Calculated properties

GaAlN2 (R3m) (at 4 GPa) was studied in mBJ, where its calculated band gap equals 3.9 eV.
Within HSE06, Al<sub>3</sub>AuSr (I4mm, #107) is found to have a calculated band gap of 0.0 eV.
Ba<sub>2</sub>NF (R-3m, #166) (at 2 GPa) was studied in evGW0@r2SCAN, where its calculated band gap equals 1.9 eV.
Within BEEF-vdW, Al<sub>2</sub>Hg<sub>2</sub>MgBa (P-3m1, #164) is found to have a calculated band gap of 0.0 eV.
Within LDA, IrSbP (P21/c) (+3% biaxial strain in the (001) plane, other dimensions held) is found to have a calculated band gap of 0.7 eV.
Sr3In2O5Se (P4/mmm) was studied in revTPSS, where its calculated band gap equals 0.9 eV.
Within TM, ordered AlP<sub>0.5</sub>Sb<sub>0.5</sub> (P3m1, #156) (+3% uniaxial strain along [11-20], other dimensions held) is found to have a calculated band gap of 0.3 eV.
Within B3PW91, AgGa3As2Te2 (P-4m2) (on the lattice of AgAl3As2Te2) is found to have a calculated band gap of 0.9 eV.
Within HSE06, ordered Mg<sub>0.5</sub>Zn<sub>0.5</sub>Te (I-42d, #122) (+1% biaxial strain in the (110) plane) is found to have a calculated band gap of 2.6 eV.
Within HSE06, Na2HgSiSe4 (I-42m) is found to have a calculated band gap of 1.6 eV.
SrPbBa<sub>2</sub>O<sub>4</sub> (Cmmm, #65) was studied in HISS, where its calculated band gap equals 3.9 eV.
GaAgP<sub>2</sub>Se<sub>5</sub>S (P1, #1) was studied in HSE06+D3, where its calculated band gap equals 1.6 eV.